Calculations on BaPdSi2 (space group Cmcm) with r2SCAN yield a states at the Fermi level of 0.55 per eV per atom.
With r2SCAN, we obtain for Fe2Co8Ni (space group C2/m) a states at the Fermi level of 0.65 per eV per atom.
Calculations on Hf4SiTe5 (space group C2/m) with r2SCAN+rVV10 yield a states at the Fermi level of 0.40 per eV per atom.
With r2SCAN, we obtain for BaAg3Al2 (space group Cmcm) a states at the Fermi level of 0.45 per eV per atom.